DFT results

With HSE06 hybrid DFT, we obtain for the Ir_Si defect in α-quartz silicon(IV) oxide (P3_221) (charge-state-specific ground-state geometry) (remark: not checked against measurements) a (+/0) charge transition level above the VBM of 2.11 eV, a rate of change with pressure of ET − EV for the (+1/0) level of 212 meV/GPa and a pressure coefficient of EC − ε(+1/0) of -107 meV/GPa.